| compound | symmetry | case | observed | theory | remark | result |
|---|---|---|---|---|---|---|
| O4 Sn1 V1 | Pnc2 | - | - | revPBE | doubtful: it includes the strain energy of another functional's geometry | E_form -1.72 eV atom⁻¹ |
| C1 Ge4 Si4 Sn1 | Cm | - | - | DFT-r2SCAN | - | lattice parameter a 12.80 Å; b 3.794 Å; lattice constant c 9.372 Å; ρ 4.472 g/cm^3; average nearest-neighbor distance 2.239 Å; conventional unit cell angle β 119.5 ° |
| alpha-TiNBr | Pmmn | +1.5% biaxial strain in the (001) plane, other dimensions held | - | PBE+D3(BJ) | doubtful | average electron effective mass 0.27 m_e |
| Ge1 Si1 | Cm | [010] axis strained uniaxially by +0.8% | Si0.5Ge0.5 (alloy, amorphous): optical gap 1.43 eV (film, hydrogenated a-Si,Ge:H, about 50 at.% Ge, magnetron sputtered, Tauc plot) | HSE06@PBE | - | calculated band-gap energy 1.03 eV |